Simulation summary

compound, case, functional, remark, C_Q(⁷¹Ga) [MHz]
low-density a-InGaZnO4 model with ρ = 4.75 g·cm⁻³, "Ga atom (bonded to 5 O; to 4 O without the defect; 3.33 Å from the defect) at interstitial H (charge -1; as a hydroxyl; nearest metals Zn at 2.5 Å, In at 2.9 Å, Ga at 3.3 Å, Ga at 3.4 Å and Zn at 3.6 Å)", LAK on r2SCAN geometries, "such values missed their lab check; a learned potential made the glass; it may ionize in a larger cell; metals trap two of the electrons, and in HSE06 such forms are almost never as stable as charge +1", -17.0